Simulation summary

At the r2SCAN level, Ru at the Σ11 (332)[1-10] symmetric tilt grain boundary in bcc Mo (one solute atom per 0.93 nm²) (remark: not checked against measurements) shows a free-surface segregation energy, ΔE$_{seg}$^FS, relative to substitutional solute in bulk Mo, for the lowest-energy site on either fracture surface (negative = segregation favored) of -0.78 eV.